First-principles data

Sr3Mg2As4 (space group C2/m, monoclinic) by DFT-r2SCAN => mean bond length at the Sr site for 6-fold coordination 3.252 Å